* wurtzite Al0.67Sc0.33N with substitutional Be on 6.25% of cations, charge-compensated by N vacancies on 2.08% of the N sublattice, stress-free, one quasi-random Al29Sc16Be3N47 cell, single domain: DFT-HSE06 (remark: not checked against measurements) 33 component of the piezoelectric stress tensor e 2.52 C/m2, 31 component of the piezoelectric stress tensor e -0.67 C/m2, 15 component of the piezoelectric stress tensor e -0.27 C/m2, clamped-film piezoelectric coefficient e31,f -2.21 C/m2